| Crystal | Symmetry | Theory | Remark | Energy of mixing from SrSc2O4 and SrIn2O4 in the Cmcm structure [meV/atom] |
|---|---|---|---|---|
| Sr2Sc3InO8 | Cm | HSE | doubtful: it includes the strain energy of another functional's geometry | 7.728 |
| SrScInO4 | Cmc21, orthorhombic | BLYP | doubtful: it includes the strain energy of another functional's geometry | 15.70 |